[DFT-PBE] ordered Ga0.5Al0.5Sb [P-4m2]: cell volume per atom = 31 Å^3/atom